Simulation summary

Ge substituting for C (site 1 of 2) in Si6C (space group R3m) (1 in 8) was studied in rev-vdW-DF2, where its near-Fermi-level density of states (DOS, window half-width ≈ 0.4 eV) equals 0.081 states/eV per atom.